When Hg6Zn3Cd3Se4Te8 [C2, #5] is calculated with DFT (LDA) (remark: doubtful: it includes the strain energy of another functional's geometry), the enthalpy of mixing ΔH_mix from the Pmm2 end members Hg3Zn3Se2Te4 and Hg3Cd3Se2Te4 is -2.519 meV/atom.

When Hg6ZnCd5Se4Te8 [Fmm2, #42] is calculated with DFT (LDA) (remark: doubtful: it includes the strain energy of another functional's geometry), the enthalpy of mixing ΔH_mix from the Pmm2 end members Hg3Zn3Se2Te4 and Hg3Cd3Se2Te4 is -0.070 meV/atom.